Calculated properties

HSE06-D3(BJ)//r2SCAN+rVV10 predicts that the etch step (*Ge)2(*GeH)GeH + HF(g) + H2O(g) → (*Ge)(*GeH)GeHF + *GeH + H2O(g) (HF breaking the Ge-Ge back bond, with H2O as the proton's relay) on dimerized Ge(100)-(2×1) with one terminal Ge-H bond per dimer atom (1.28 nm² slab model) (remark: r2SCAN+rVV10 missed its lab check on barriers) has an activation barrier (from the adsorbed state) of 1.95 eV, a transition-state energy (relative to the separated reactants) of 1.23 eV and a reverse barrier (from the adsorbed products) of 1.12 eV.
RPBE predicts that the Σ73 (1 1 12)[1-10] symmetric tilt grain boundary in bcc W (remark: not checked against measurements; may depend on the cell's size) has a work of separation of 5.52 J/m².
r2SCAN-D4//ωB97X-D3(BJ) gives the F⁺ + Mg + 2e⁻ channel in the electron ionization of gas-phase MgF (remark: not checked against measurements) a thermochemical threshold energy at 0 K of 22.24 eV.
LAK + Boltzmann transport predicts that Si-terminated C54 TiSi2(010) with one adsorbed Cl atom per cell (cut with its top layer 0.72 Å above the next (Ti) layer, 163 Å² surface cell, with a the shortest axis and c the longest) (remark: the same calculation in r2SCAN missed its lab check on pure metals; the bare face reconstructs in this cell) has a diffuseness 1 - p of electron scattering (share of drift momentum lost, 0 if specular) of 0.526, an added resistivity times thickness per surface of a thick film (averaged over current directions) of 10.18 μΩ cm nm, an added resistivity times thickness per surface of a thick film (current along [100]) of 6.79 μΩ cm nm, an added resistivity times thickness per surface of a thick film (current along [001]) of 13.79 μΩ cm nm, a diffuse-scattering cross-section per defect of 13.1 Å² and a rise in resistivity times thickness over the clean surface's, scaled to one defect per nm² of 2.53 μΩ cm nm.
PBEsol ΔSCF on r2SCAN+rVV10 geometries gives a C atom (in a molecule with no bond to the surface; bonded to H and 2 N; C-N 1.32 to 1.36 Å) of intact adsorbed 1,2,4-triazole on amorphous SiO2 with 4.1 OH per nm² (coverage 0.69 per nm²) (remark: its lab check passed, but had no case like this; one small patch, and a learned potential made the glass; the surface is metastable, as it has a lower form) a core-level C 1s binding energy (from the vacuum level of the adsorbate-free surface, calibrated to one measured line) of 292.32 eV.
HISS predicts that a dangling bond of As3≡Ga• type near the GaAs(110)/HfO2 interface (0.9 Å into the GaAs from interface 2, the lower (110) face of GaAs against HfO2, Fermi level at the VBM of GaAs, against H2 molecules) (remark: one site in one model; not checked against measurements) has a formation energy from the H-passivated site (charge +1) of -0.43 eV, a formation energy from the H-passivated site (charge 0) of 0.89 eV and a formation energy from the H-passivated site (charge -1) of 2.30 eV.
CCSD(T)//PBE0-D3(BJ) predicts that the gas-phase reaction [GaH2F]2 → 2 GaH2F (remark: not checked against measurements) has a dissociation enthalpy at 298 K of 164.4 kJ/mol.
r2SCAN+rVV10//rev-vdW-DF2 predicts that the elementary step Ta(NH)I2* → Ta(HI)NI* on the N termination of ε-TaN(10-11) (remark: the same calculation in rev-vdW-DF2 missed its lab check) has an activation barrier from the adsorbed reactant of 2.84 eV.
harmonic transition-state theory on optB88-vdW//rev-vdW-DF2 gives the reaction SiI2CH3* → CH3* + SiI2* on Si-terminated hexagonal MoSi2(10-11) (remark: the same calculation in rev-vdW-DF2 missed its lab check on barriers; the surface itself rearranges) a log10 of the forward rate constant in s⁻¹ (200 °C) of -5.6, a log10 of the forward rate constant in s⁻¹ (300 °C) of -2.3, a log10 of the forward rate constant in s⁻¹ (400 °C) of 0.1 and a log10 of the backward rate constant in s⁻¹ (300 °C, per site at unit coverages) of -5.4.
rev-vdW-DF2 predicts that the elementary step Mo(C6H6)(CO)2* + * → Mo(C6H6)(CO)* + CO* on Mo(110) (remark: the saddle has no imaginary mode on a rigid slab; the barrier may be too low, as DFT didn't follow the whole path) has a Mo-C distance in the transition state (breaking bond) of 3.22 Å, a net Bader charge on the adsorbate in the transition state of -1.99 e and a zero-point correction to the forward barrier of -0.02 eV.
DFT (PBEsol) predicts that the band of the antisymmetric Mo-O stretch of O bonded to Hf and Mo (mixed with the bend of OH bonded to two Hf; 3 modes per cell) at the reacting site after the step O-H* + MoO2Cl2 → O-MoO2Cl* + HCl on hydroxyl-terminated monoclinic HfO2(-111) with 2.3 terminal and 2.3 bridged OH per nm² (A_cell = 1.3 nm²) (remark: not checked against measurements; the product may have lower forms) has an infrared intensity (per cell, field normal to the surface) of 47 km/mol.
r2SCAN+rVV10 predicts that initially bare amorphous InGaZnO4, after replacing 3.4 O per nm² by S (1.16 nm² cell) (remark: one patch of a glass that a learned potential made) has a shift of the vacuum level from the unmodified surface (against the potential deep in the slab) of 0.14 eV.
TASK on r2SCAN geometries predicts that bulk InP (F-43m) in which Cd substitutes for 6.25% of the In (N_Cd = 1.2×10²¹ cm⁻³) (non-SOC calculation, ordered array of charge-neutral dopants, undoped r2SCAN+rVV10 cell parameters) (remark: not checked against measurements) has a Fermi level below the valence band edge (undoped host with as many holes in rigid bands) of 0.286 eV and a density of states at the Fermi level (undoped host with as many holes in rigid bands) of 6.8e+21 per eV per cm³.
rev-vdW-DF2 predicts that 3L-WS2 with AbA/CaC/AbA stacking order (site order: bottom to top, uppercase = anion) (remark: not checked against measurements) has a valence band maximum relative to the vacuum above of -5.464 eV and a conduction band minimum relative to the vacuum above of -4.245 eV.
rev-vdW-DF2 predicts that the reaction Al(N(CH3)2)(Me-amd)* → Al(Me-amd)* + N(CH3)2* on Al/Ir-terminated IrAl(110) (Me-amd: N,N'-dimethylacetamidinate) (remark: this method puts whole depositions too far uphill) has a reaction energy (each species adsorbed separately) of 0.37 eV.
transition-state theory on rev-vdW-DF2//r2SCAN+rVV10 gives the reaction Ge-H* + Ge2H6 → Ge-GeH2(GeH3)* + H2 on (2×1)-reconstructed Si0.5Ge0.5(100) with each dimer atom capped by one H (lateral cell area 1.22 nm², under 10 Pa of gas) (remark: not checked against measurements; one random arrangement of the alloy) a log10 of the rate constant of desorption of the gaseous product in s⁻¹ (250 °C) of 12.6.